First-principles data

Calculations on Mo₄NbTi (F-43m, cubic) with PBEsol yield a volume of 17 Å³/atom.

Calculations on AgSr₂As (R-3m, rhombohedral) with r2SCAN yield a volume of 34 Å³/atom.

Calculations on ZrAgGa (C2/m) with r²SCAN+D3(BJ)-ATM yield a volume of 18 Å³/atom.

Calculations on WCaS₄ (I4₁/a, tetragonal) with HSE06 yield a calculated smallest direct gap of 1.790 eV.

With GFN1-xTB (tight binding), we obtain for Si₅GeSn₄ (R3m, rhombohedral) (at 1 GPa) a volume of 26 Å³/atom.

With TASK, we obtain for BeSrSi₂As₄ (I-4, tetragonal) a hole mass (harmonic mean over directions) of 0.376 m_e.

Calculations on Al₂CoY (Cmcm, orthorhombic) (on the lattice of YPdAl2) with LDA yield a density of states within about 0.2 eV of the Fermi level of 0.830 states/eV per atom.

Calculations on Zn₃CdO₄ (P-4m2, tetragonal) with MACE-MPA-0+D3(BJ) (machine-learned potential) yield an energy of formation of -1.5 eV/atom.

Calculations on MgHg2ZnS4 (R3m) with PET-OMAD-S (machine-learned potential) (remark: without LO-TO splitting) yield a top optical phonon of 363 cm-1.

With HSE06, we obtain for Bi₂CuRuO₆ (R3, rhombohedral) (at 2 GPa) (remark: not the ground state) a largest spin moment on one atom of 1.674 μB.

Calculations on ZrBaAsPO₈ (Cm, monoclinic) with vdW-DF3-opt1 yield a volume of 15 Å³/atom.

With HSE06, we obtain for Ag₂NaCl₃ (Immm, orthorhombic) a calculated band gap of 2.6 eV.